Simulation summary

When CHNH* dissociation to CNH* + H* at the (321) surface of molybdenum is calculated with rev-vdW-DF2 (remark: this method missed its lab check), the E<sub>a</sub> from the adsorbed reactant is 0.54 eV.
When gaseous In(iPr)3 (name: triisopropylindium) is calculated with ωB97X-D3(BJ), the zero point energy (ZPE) is 7.598 eV.
We ran DFT-LDA on an AbbA BccB-stacked parallel InSe bilayer (layers pressed together at 1 GPa, registry given from bottom to top, anions as capital letters) (remark: not checked against measurements) and found that its d<sub>int</sub> (distance between the layers' facing atomic planes) is 2.723 Å, its potential step ΔV (upper minus lower vacuum) is -18.6 mV, its interlayer shear mode frequency in the rigid-layer approximation is 17.7 cm-1, its rigid-layer compressional mode frequency is 31.0 cm-1 and its site-averaged interlayer electrostatic potential difference φ<sub>upper</sub> − φ<sub>lower</sub> is -20.6 mV.
We ran ωB97M-V//ωB97X-D3(BJ) on the gas-phase dissociation Hthd⁺ → (CH3)3CC(OH)CHCO⁺ + tBu (parent molecule: 2,2,6,6-tetramethyl-3,5-heptanedione (enol)) (remark: not checked against measurements) and found that its E<sub>diss</sub> at 0 K is 1.22 eV.